Simulation summary

PBEsol+D3(BJ) run on paraguanajuatite (dibismuth triselenide) (remark: doubtful: it includes the strain energy of another functional's geometry) finished: E_form = -0.4 eV per atom [experiment: formation enthalpy = -145.5 kJ/mol, or -0.3016 eV/atom (298.15 K, selected average of experimental determinations)]
DFT-PBEsol run on ZrMoN2 (space group P-6m2) (remark: without LO-TO splitting) finished: maximum zone-center phonon frequency (no LO-TO splitting) = 564 cm-1
DFT-PBEsol run on TiHf2O6 (space group C222), Ag_Hf center, 25% Ag-doped finished: mean dopant-site bond length (CN = 4) = 1.938 Å, relative change in volume per atom = -10.46 %
r2SCAN+rVV10 run on (010) SnGeSb2Te5 surface (space group Cm), film thickness 9.2 Å (remark: doubtful: it includes the strain energy of another functional's geometry) finished: surface energy σ = 0.4 J m⁻²